HSE06 ΔSCF on r²SCAN+rVV10 geometries gives a surface Ti atom (bonded to 5 O, and to O of the adsorbate; 0.7 Å below the adsorbate-free surface's top heavy atom; one of 3 alike) beside the adsorbed product of the step Ti(OiPr)4 → Ti(OiPr)3* + OiPr* on pristine (101) facet of anatase TiO2 (θ = 0.86 nm⁻²) (remark: its lab check passed, but had no case like this; the product may have lower forms; less sure for a transition metal in a compound) a titanium 2p3/2 core-electron binding energy shift (ΔCEBE) from the same level in the substrate of -0.07 eV.